Simulation summary

With r2SCAN+D3(BJ), we obtain for a neutral V$_{\mathrm{O}}$ center (site 6 of 8) in monoclinic ordered Cd$_{0.5}$Zn$_{0.5}$Sn$_3$O$_4$ in No. 6 (supercell of 32 atoms) a mean outward relaxation of the nearest neighbours around the defect of 0.024 Å and a max. displacement of host atoms of 0.373 Å. With HSE06, we obtain for a N$_{\mathrm{Ge}}$ center (site 2 of 7) in rhombohedral SnGe$_{11}$ in No. 146 (1 of 44 replaced) a substitutional energy of 3.02 eV. Calculations on a 2D sheet of AlGaS$_3$ with r²SCAN yield an ionization energy of 7.07 eV. With HSE06, we obtain for the (1 0 0) face of orthorhombic AuCaSr$_2$ in No. 62 (11.9 Å thick film) a DOS near E$_F$ (about ±0.2 eV) of 0.709 states/eV per atom. With LDA, we obtain for a neutral Cu vacancy (9-fold site) in YCu2Zn in Pnma (32-atom cell) a DOS near E$_F$ (about ±0.4 eV) of 0.546 states/eV per atom. Calculations on the (10$\bar{1}$0) face of rhombohedral Ni$_2$SrGe in No. 166 (9.4 Å thick film) with HISS yield an electron work function of 3.35 eV. With LDA, we obtain for rhombohedral IrCu$_2$Br$_6$ in No. 148 a net magnetization of 0.09 μB/atom. Calculations on a neutral P$_{\mathrm{Ga}}$ center (site 1 of 4) in rhombohedral Ga$_4$In$_3$P$_7$ in No. 160 (supercell of 42 atoms) with HSE06 yield a calculated largest gap near E$_F$ of 0.552 eV and a calculated HOMO-LUMO energy gap ΔE$_{HL}$ of 0.552 eV.